{"compound": "Mo", "space_group": "Im-3m", "system": "Ge on Mo's site", "method": "RPBE", "remark": "the same calculation in PBEsol missed its lab check", "relaxation volume ΔV_rel [Å³]": -1.3, "biaxial strain coefficient of the formation energy, (110) plane, tensile strain positive [meV/%]": 23, "slope of defect formation energy vs. axial tensile strain, uniaxial stress in the [100] direction [meV/%]": 10}
{"compound": "O vacancy with added 2 F near the interface of orthorhombic Hf0.5Zr0.5O2(100) on amorphous SiO2", "system": "offset 0.3 Å from interface no. 1 toward the interior of the orthorhombic Hf0.5Zr0.5O2", "method": "HSE06", "remark": "one site in one model; the defect moves or rebonds away from this site", "net spin polarization N↑ − N↓ in charge state +2 [μB]": 0.00}
{"compound": "gaseous WOI2", "system": "name: diiodooxotungsten", "method": "CCSD(T)//ωB97X-D3(BJ)", "remark": "not checked against measurements; probably a little low, as the bonds to iodine come out too short", "vertical EA [eV]": 2.04, "vertical detachment energy of the anion [eV]": 2.14}
{"compound": "bilayer α-In2Se3 (tetrahedral sides facing each other) sliding from AcBbA BcCaB to AcBbA CaAbC stacking", "system": "out-of-plane pressure of 0.5 GPa, stacking labeled bottom to top, anions in uppercase", "method": "optB86b-vdW", "remark": "not checked against measurements; a layer's own planes slip at some shifts, so it may keep its form only by symmetry", "lattice const. (fixed to the 1L value) [angstrom]": 4.047, "electrostatic potential step change (top − bottom, in vacuum) [mV]": 25.3, "out-of-plane 2D switchable polarisation (magnitude of ΔPz/2) [pC/m]": 0.112}
{"compound": "H-terminated Si(001)-(2×1) with a single Ga atom as the dimer partner of the first atom", "system": "reaction H* + H* → H2(g) (recombinative desorption) at neighbouring atoms of two dimers in one row (Si-H and Si-H), Ga not H-terminated, 2.36 nm² slab cell", "method": "r2SCAN+rVV10", "remark": "not checked against measurements", "overall reaction energy, products separated [eV]": 2.27, "reaction energy to the adsorbed products, before desorption [eV]": 2.23, "desorption energy of the volatile product [eV]": 0.04}
{"compound": "a-Si3N4 slab terminated by NH2 (4.3 nm⁻²) and NH (4.3 nm⁻²)", "system": "full inhibitor layer of pivalic acid (bound by tBuCOOH + NH2* → C5H9O2* + NH3), A = 1.16 nm², θ = 3.4 molecules nm⁻²", "method": "r2SCAN+rVV10", "remark": "this method missed its lab check on layers' densities and losses; one patch of a glass that a learned potential made; the slab has a lower form", "mean energy of reaction per molecule [eV]": -0.64, "reaction energy of re-inserting the least stable molecule into the layer [eV]": -0.38}
{"compound": "interstitial H in amorphous In-Zn-O with an In/Zn atomic ratio of 5/1", "system": "electron chemical potential at the CBM, ½H2 as the reservoir", "method": "HISS", "remark": "a learned potential made the glass; the activation energy is too high, to judge by measurements", "standard deviation over samples of the lowest formation energy plus long-range migration barrier, charge +1 [eV]": 0.14}
{"compound": "amorphous In-Ga-Zn oxide (In:Ga:Zn = 3:1:2)", "system": "H atom (of a hydroxyl; nearest O at 1.046 and 1.45 Å; its O has Zn at 1.94 Å (which has 4 O), In at 2.13 Å (6 O), In at 2.31 Å (5 O)) at interstitial H (charge +1; as a hydroxyl; nearest metals Zn at 2.3 Å, Zn at 2.4 Å, In at 2.6 Å, In at 2.6 Å and In at 2.8 Å)", "method": "HSE06 on r2SCAN geometries", "remark": "such values missed their lab check, which had only other elements; a learned potential made the glass", "²H C_Q [MHz]": 0.104, "asymmetry parameter η of the electric field gradient tensor": 0.07}
{"compound": "gas-phase dissociation BEtCl2 → BCl2 + C2H5", "method": "PBE0-D3(BJ)//ωB97X-D3(BJ)", "remark": "not checked against measurements", "bond cleavage energy at 0 K [eV]": 4.24}
{"compound": "gaseous FeCl2(CO)3⁺", "system": "sextet, cation of: tricarbonyldichloroiron", "method": "ωB97M-V//ωB97X-D3(BJ)", "remark": "a ground state's spin is unsure", "electronic energy difference E(quartet) − E(sextet) [eV]": 0.08}
{"compound": "polar orthorhombic (Pca21) HfO2 with Mg on 3.12% of the cation sites and compensating vacancies on 1.56% of the O sites", "system": "clamped to the polar phase's (001) plane at +1% biaxial strain, in its own lowest orientation, one quasi-random Hf31MgO63 cell", "method": "LDA", "remark": "not checked against measurements", "computed E_gap (counting any defect levels) [eV]": 3.75}
{"compound": "decomposition of surface-bound Cu(CF3C(O)CC(CF3)O) to adsorbed Cu and adsorbed CF3C(O)CC(CF3)O on copper (111)", "method": "harmonic transition-state theory on optB88-vdW//rev-vdW-DF2", "remark": "the same calculation in rev-vdW-DF2 missed its lab check on barriers", "log10 of the forward rate constant in s⁻¹ at 200 °C": 10.6, "log10 of the forward rate constant in s⁻¹ at 300 °C": 10.9, "log10 of the forward rate constant in s⁻¹ at 400 °C": 11.1, "lg(k_rev/s⁻¹) at 300 °C, site-normalised, unit coverages": 12.4}
{"compound": "amorphous InGaZnO4", "system": "O atom (neighbours Ga at 1.86 Å (which has 5 O), Zn at 1.97 Å (4 O), Zn at 2.14 Å (5 O), In at 2.20 Å (5 O)), defect-free, melt-quenched sample 6, broadened by 1 eV, energy scale aligned to the experimental peak of ZnO", "method": "r2SCAN with a full core hole", "remark": "not checked against measurements; a learned potential made the glass", "O K-edge absorption cross section at the 1st of 3 peaks [Mb]": 1.05, "O K-edge XAS intensity at the top of peak 2 of 3 (as a cross section) [Mb]": 1.03, "maximum cross-section of the 3rd of 3 peaks in the O K-edge absorption spectrum [Mb]": 0.66}
{"compound": "wurtzite BeO", "system": "H interstitial (H_i), global-minimum configuration found for each charge state", "method": "DD-r2SCAN", "remark": "not checked against measurements", "(+/-) CTL above the VBM [eV]": 6.75, "linear pressure coefficient of ε(+1/-1) − E_VBM [meV/GPa]": 7, "rate of change with pressure of EC − ET for the (+1/-1) level [meV/GPa]": 44}
{"compound": "NH3 on fluorinated bixbyite Y2O3(111) (3.1 bridging F/nm²)", "system": "molecular adsorbate, areal density 0.52 nm⁻²", "method": "rev-vdW-DF2//r2SCAN+rVV10", "remark": "not checked against measurements", "E_ads (negative for stable adsorption) [eV]": -0.97}
{"compound": "C", "space_group": "Fd-3m", "system": "interstitial C next to interstitial C, charge +1, spin 1/2, about C2h symmetry, nucleus: C with 4 C at 1.55 to 1.65 Å, 2.4 Å from the atom with the most spin, mean of 2 alike", "method": "r2SCAN on HSE06 geometries", "remark": "in a test radical the isotropic part was over 25% off the all-electron value", "¹³C isotropic hyperfine parameter a_iso [MHz]": 40.4, "anisotropic ¹³C HFC A_aniso (A∥ = A_iso + 2A_aniso) [MHz]": 1.35}
{"compound": "hydroxylated monoclinic HfO2(-111), with 2.3 terminal OH and 2.3 bridging OH per nm²", "system": "O atom (bonded to C) of intact adsorbed tricarbonyl(1,3-cyclohexadiene)ruthenium, coverage 0.76 per nm²", "method": "HSE06 ΔSCF on r2SCAN+rVV10 geometries", "remark": "its lab check passed, but had no case like this", "O 1s XPS binding energy referred to the vacuum level of the surface before adsorption and calibrated to a single measured peak [eV]": 539.15, "O 1s chemical shift referenced to the substrate's own O 1s line [eV]": 3.95}
{"compound": "hydroxylated m-ZrO2(-111) with 4.5 bridging OH/nm²", "system": "bis(ethylcyclopentadienyl)ruthenium adsorbed on a full inhibitor layer of butanethiol (bound by BuSH + OH* → C4H9S* + H2O; 3.0 per nm²), simulation cell cross-section 1.33 nm²", "method": "transition-state theory on r2SCAN+rVV10", "remark": "not checked against measurements; with estimated vibrations", "molecular desorption activation energy from the local Arrhenius slope at 250 °C [eV]": 0.78, "log10(A_des / s⁻¹) for molecular desorption at 250 °C": 18.2, "lg(k_des/s⁻¹), molecular desorption, T = 150 °C": 8.9, "lg(k_des/s⁻¹), molecular desorption, T = 250 °C": 10.7, "lg(k_des/s⁻¹), molecular desorption, T = 350 °C": 11.9}
{"compound": "the gas-phase dissociation GeH2F2 → GeHF2 + H", "method": "CCSD(T)//ωB97X-D3(BJ)", "remark": "not checked against measurements", "bond cleavage energy at 0 K [eV]": 3.62}
{"compound": "layered hexagonal (held flat) ZnO with Mg on 16.7% of the cation sites", "system": "clamped to the wurtzite phase's (0001) plane at +2% biaxial strain, one quasi-random Zn40Mg8O48 cell", "method": "r2SCAN+rVV10", "Bader charge of Zn (average) [e]": 1.30, "Bader charge of Mg (average) [e]": 1.74, "Bader charge of O (average) [e]": -1.38}
{"compound": "gas-phase EI fragmentation CH3CF2CH3 + e⁻ → [CH3CFCH3]⁺ + F + 2e⁻", "system": "parent molecule: 2,2-difluoropropane", "method": "PBE0-D3(BJ)//ωB97X-D3(BJ)", "0 K thermochemical threshold energy [eV]": 12.13}
{"compound": "rock-salt TaC", "space_group": "Fm-3m", "system": "B migration by the interstitial mechanism, path: the lowest for long-range travel", "method": "PBEsol", "remark": "a rival form or path lies close; it may have changed its form; not checked against measurements", "migration energy at -2% biaxial strain in the (001) plane for the most favorable orientation [eV]": 1.570}
{"compound": "gas-phase dissociation Rh(allyl)2 → Rh(allyl) + allyl", "method": "r2SCAN-D4//ωB97X-D3(BJ)", "remark": "not checked against measurements", "bond cleavage energy at 0 K [eV]": 2.64}
{"compound": "gas-phase reaction RuO2Br2⁻ → RuOBr2⁻ + O", "method": "ωB97M-V//ωB97X-D3(BJ)", "remark": "not checked against measurements; unsure, as CCSD(T) disagrees", "energy of dissociation at 0 K [eV]": 3.94}